Calculated properties

We ran HSE06+D3 on C18H12N4 (P-1) (biaxial ε_∥ = -1.5%, (001) plane) and found that its calculated band gap is 2.30 eV.
We ran vdW-DF-C09 on Al3AsB4N6 (R3m) and found that its calculated band gap is 0.00 eV.
When BiSb5Te9 (P3m1) is calculated with HSEsol, the calculated band gap is 0.44 eV.
We ran LDA on C11b PdTi2 and found that its density of states within about 0.2 eV of the Fermi level is 0.665 states/eV per atom and its mean Fermi velocity is 4.001 10⁵ m/s.